Q: What does DFT-r2SCAN give for the point defect Pt_Co in AlCo₃Zr₂ in P6₃/mmc, No. 194 (5.56% Pt-doped) (remark: doubtful: the average over energy may be far from the value at the Fermi level itself, and can even change the other way)?
A: The density of states within about 0.4 eV of the Fermi level is 0.857 states/eV per atom.

Q: What does DFT-PBEsol give for the neutral point defect Nᵢ in CuIn₄Pd in I422, No. 97 (24-site supercell) (remark: doubtful)?
A: The density of states within about 0.4 eV of the Fermi level is 0.338 states/eV per atom.

Task: estimate the DFT-r2SCAN result for the point defect Mn_Cu in L12-ordered Au₃Cu (25% Mn-doped).
Answer: density of states within about 0.4 eV of the Fermi level 0.295 states/eV per atom, spin polarisation near the Fermi level -10.12 %, net spin moment of the cell 4.779 μB and largest spin moment on one atom 4.468 μB

Task: estimate the DFT-PBEsol result for the point defect Ba_Ti in rocksalt NTi (1/27 substitution).
Answer: density of states within about 0.4 eV of the Fermi level 0.395 states/eV per atom

Task: estimate the DFT-r2SCAN result for the neutral point defect V_Sc (site 2 of 2) in Sc₃Te₄ in Pbam, No. 55 (28-site supercell).
Answer: density of states within about 0.4 eV of the Fermi level 0.159 states/eV per atom

Q: What does DFT-HSE06 give for Co₂CuTi₂ in P4/mbm, No. 127?
A: The density of states within about 0.4 eV of the Fermi level is 0.455 states/eV per atom.

Task: estimate the DFT-PBEsol result for the point defect In_Mg (site 1 of 3) in Ga₂Mg₆Sr in P4/mmm, No. 123 (1/24 substitution).
Answer: density of states within about 0.4 eV of the Fermi level 0.395 states/eV per atom

Task: estimate the WC result for AsCs₄Mg₂P₃Pb₂ in Fmm2, No. 42.
Answer: density of states within about 0.4 eV of the Fermi level 0.214 states/eV per atom

Q: What does r2SCAN+SOC give for C₂Hf₃Sn₂Zr in P3m1, No. 156?
A: The density of states within about 0.4 eV of the Fermi level is 0.346 states/eV per atom.

Task: estimate the DFT-PBEsol result for Pb substituting for Ge in Mo2GeSi3 in P4mm (1 in 4).
Answer: density of states within about 0.4 eV of the Fermi level 0.174 states/eV per atom

Task: estimate the DFT-PBEsol result for ordered Sn₀.₄Ge₀.₆ in Cm, No. 8.
Answer: density of states within about 0.4 eV of the Fermi level 0.106 states/eV per atom

Q: What does DFT (LDA) give for Cl₆CsTc in R3̄m, No. 166?
A: The density of states within about 0.4 eV of the Fermi level is 0.891 states/eV per atom.

Task: estimate the r2SCAN+SOC result for a neutral C interstitial in BaCu2GaS4 in I-42m (32-atom cell).
Answer: density of states within about 0.4 eV of the Fermi level 0.329 states/eV per atom

Q: What does DFT (LDA) give for the neutral point defect V_Ge (site 1 of 5) in ordered Ge₁.₂₅Si₁.₇₅C in P1, No. 1 (32-site supercell)?
A: The density of states within about 0.4 eV of the Fermi level is 0.175 states/eV per atom.

Q: What does r2SCAN+D3(BJ)-ATM give for the point defect Sc_Y in Au₄MgYZn₂ in R3̄m, No. 166 (1/4 substitution)?
A: The density of states within about 0.4 eV of the Fermi level is 0.350 states/eV per atom.

Task: estimate the DFT-PBEsol result for CoSiV in P6̄2m, No. 189.
Answer: density of states within about 0.4 eV of the Fermi level 1.089 states/eV per atom, spin polarisation near the Fermi level 0.44 % and largest spin moment on one atom 0.053 μB

Q: What does DFT-r2SCAN give for the point defect Ge_C in AlC₂Zr₃ MAX phase (6.25% Ge-doped)?
A: The density of states within about 0.4 eV of the Fermi level is 0.278 states/eV per atom.

Q: What does r2SCAN+rVV10 give for AsPd₅V in P4/mmm, No. 123?
A: The density of states within about 0.4 eV of the Fermi level is 0.508 states/eV per atom, the spin polarisation near the Fermi level is 57.91 % and the largest spin moment on one atom is 2.051 μB.

Q: What does DFT-HSE06 give for the neutral point defect Al_Cr (site 1 of 4) in AlCr₈Zr₃ in P3m1, No. 156 (36-site supercell)?
A: The density of states within about 0.4 eV of the Fermi level is 0.729 states/eV per atom.

Q: What does DFT-r2SCAN give for the point defect Co_Cr (next to 1 Cr, 1 Se and 5 Te) in Cr₅Se₂Te₆ in C2/m, No. 12 (1/10 substitution)?
A: The density of states within about 0.4 eV of the Fermi level is 0.344 states/eV per atom, the spin polarisation near the Fermi level is 42.18 %, the net spin moment of the cell is 25.81 μB and the largest spin moment on one atom is 3.310 μB.

Task: estimate the rMS-RPBEl result for the point defect Sn_Ga in Al₂Ca₂Ga in C2/m, No. 12 (1/6 substitution).
Answer: density of states within about 0.4 eV of the Fermi level 0.407 states/eV per atom

Task: estimate the HSE12 result for the neutral point defect V_Ru (4-fold site) in CaP₄Ru₆ in P6̄m2, No. 187 (33-site supercell).
Answer: density of states within about 0.4 eV of the Fermi level 0.300 states/eV per atom

Task: estimate the HSE06+D3(BJ) result for Pt₂S₃Se₃Ta in P3m1, No. 156.
Answer: density of states within about 0.4 eV of the Fermi level 0.176 states/eV per atom

Q: What does DFT-r2SCAN give for a neutral Mo vacancy in MoCuAl2 in Cmmm (32-atom cell)?
A: The density of states within about 0.4 eV of the Fermi level is 0.340 states/eV per atom.